ZrPtS4 (P2/m, monoclinic), -1.5% biaxial strain parallel to (100) by PBE0@PBE → calculated band gap E_g 1.76 eV
InAl2Sb3 (P3m1, trigonal) by r²SCAN → volume 31.3 Å3/atom
Fe3SnC (Pm-3m, cubic) by PET-OMat-S (machine-learned potential) → volume 11.2 Å3/atom
TaRuN2 (P-6m2) by PBEsol (remark: without LO-TO splitting) → ω_max(Γ) 593 cm⁻¹
chalcopyrite silver gallium telluride by PBE → ρ_calc 5.678 g/cc, average distance from each atom to its closest neighbor 2.711 Å, a 6.406 Å, lattice parameter c 12.34 Å, mean distance d_avg of the 4 nearest atoms from the Te site 2.741 Å; vs observed: density 6.08 g/cm³ (chalcopyrite, 298 K), a = 6.301, c = 11.96 Å (chalcopyrite, 298 K)
HfNbSn2S8 (Cm, monoclinic), +1% biaxial strain parallel to (100) by PBE+D3(BJ) → maximum first-shell Hf–neighbour separation r_max 2.592 Å, perpendicular strain ε_⊥ along the (100) normal -0.668 %
NaZnP (P6_3mc, hexagonal) by PET-MAD-S 1.6 (machine-learned potential) (remark: without LO-TO splitting) → ω_max(Γ) 327 cm⁻¹
ScPb2NbO6 (Pmm2, orthorhombic) by PBE (remark: doubtful) → average electron effective mass 0.79 m_e
FePSe3 (R-3, rhombohedral), -1.5% biaxial strain parallel to (0001) by LDA (remark: doubtful) → density of states within about 0.2 eV of the Fermi energy 0.510 states/eV per atom
Mg4Si3GeN8 (P1) by PBE0@PBE → calculated minimum direct band gap 6.204 eV
zinc-blende SiGe by r²SCAN → compression modulus 88 GPa
Ba2TaSnO6 (P4/mmm, tetragonal) by SevenNet-0 (machine-learned potential) → volume 14.9 Å3/atom